orthorhombic K₂MgAu₉ intermetallic in Pmna, orthorhombic was studied in DFT-r2SCAN, where its heat of formation equals -0.31 eV/atom. The (31-2) surface of SrLa8Zr7N16 in P1 was studied in DFT-r2SCAN, where its surface formation energy equals 0.90 J m⁻². Within DFT-r2SCAN, rock-salt zirconium mononitride in Fm3̄m, cubic is found to have a net magnetic moment μ of 0.00 μB per atom. monoclinic K₄Cu₃NiS₅ (potassium copper nickel sulfide) in Pm, monoclinic was studied in DFT-r2SCAN, where its heat of formation equals -0.83 eV/atom. Within DFT-r2SCAN, triclinic Nb₆AlSc₄MnO₂₄ in P1̄, triclinic (element: O) is found to have a formation energy of a surface O vacancy of 4.17 eV. orthorhombic Ni₂Pt₇ intermetallic in Immm, orthorhombic was studied in DFT-r2SCAN, where its heat of formation equals -0.05 eV/atom. Within the study of a defect (r2SCAN+rVV10, against HSE06's band edges, with one trapped carrier's self-interaction removed), the point defect Li(Be) in orthorhombic beryllium iodide in Ibam, orthorhombic is found to have an E_form (mid-gap Fermi level, growth conditions favoring the defect) of 0.45 eV. monoclinic Li₂Ni₂₃O₂₄ (lithium nickel oxide) in P2/m, monoclinic (gap: HSE06, wavelength: 589, thickness: 500) was studied in r2SCAN+U with independent particles and HSE06's gap, at long wavelengths, where its index of refraction n(λ → ∞) at the independent-particle level equals 2.16 and its static birefringence Δn (IPA) equals 0.012. orthorhombic ordered Ba₀.₂₅Sr₀.₇₅O₂ in Cmmm, orthorhombic was studied in DFT-HSE06, where its computed band gap equals 4.33 eV. Within r2SCAN+rVV10, monoclinic GeSi₂O₆ in C2/c, monoclinic is found to have a crystallographic density D_x of 3.09 g/cm³, a signed distance to the hull of all other phases (positive above) of 63 meV/atom and an E_coh per atom of 6.03 eV/atom. ZnInAl4As5Te in Pmn21 was studied in HSE06 with spin-orbit coupling where it matters, at 300 K, where its hole density-of-states effective mass (HSE06) equals 0.54 m0. Within DD-r2SCANH with spin-orbit coupling, orthorhombic magnesium selenide in Cmmm, orthorhombic is found to have a DD-r2SCANH minimum direct gap minus fundamental gap of 0.04 eV. Within DFT-r2SCAN, tetragonal LiCu₃ intermetallic in I4/mmm, tetragonal is found to have a modulus of rigidity (G) of 43 GPa and a Young modulus of 114 GPa. Within DFT-r2SCAN, CuSb in P63/mmc is found to have a crystallographic density D_x of 7.98 g/cm³ and a signed distance to the hull of all other phases (positive above) of 39 meV/atom. The point defect V(Te)⁰ in monoclinic Rb₅LaBi₄Te₁₀ (rubidium lanthanum bismuth telluride) in C2/m, monoclinic was studied in r2SCAN+rVV10, where its total magnetic moment change ΔM upon vacancy formation equals 0.00 μ_B. Within DFT-r2SCAN, the (010) surface of orthorhombic Ho₅Pt₄ intermetallic in Pnma, orthorhombic is found to have a vacuum work function of 3.59 eV. Within DFT-r2SCAN, K4Nb20WO55 in P4/m is found to have a net magnetic moment μ of 0.00 μB per atom. rhombohedral V₄Li₃B₁₀F₂ in R3̄m, rhombohedral was studied in DFT-r2SCAN, where its net magnetic moment μ equals 0.00 μB per atom. The point defect V(Mn)⁰ in rhombohedral MnCo₄Al₅ intermetallic in R3̄m, rhombohedral was studied in DFT-r2SCAN, where its total magnetic moment change ΔM upon vacancy formation equals 0.01 μ_B. Within BEEF-vdW, tetragonal Nb₃NiIr₄ intermetallic in I4/mmm, tetragonal is found to have a net magnetic moment μ of 0.00 μB per atom. tetragonal Fe₃CrN₄ (iron chromium nitride) in P4̄m2, tetragonal was studied in DFT-r2SCAN, where its modulus of rigidity (G) equals 62 GPa and its Young modulus equals 167 GPa. trigonal Pd₂Ti₄N₃ (palladium titanium nitride) in P3̄m1, trigonal was studied in DFT-r2SCAN, where its heat of formation equals -1.47 eV/atom. triclinic Zr₁₅Hf₅GaZn₁₈N₄₀ in P1, triclinic was studied in DFT-r2SCAN, where its heat of formation equals -1.12 eV/atom. orthorhombic Ti₉O₁₇ (titanium oxide) in Cmcm, orthorhombic was studied in DFT-r2SCAN, where its heat of formation equals -3.29 eV/atom.